{"formula": "interstitial chlorine in amorphous gallium zinc oxide (Ga:Zn = 1:1)", "case": "at a site where it rests at charge -1 as a chloride ion, with Cl bonded to Zn at 2.19 Å, Zn at 2.84 Å, Fermi level at the conduction band minimum, against ½Cl2", "xc": "DFT-r2SCAN", "remark": "a learned potential made the glass; not checked against measurements; one site in one model; includes a lasting rearrangement of the glass", "E_form, charge state -1 [eV]": -1.96}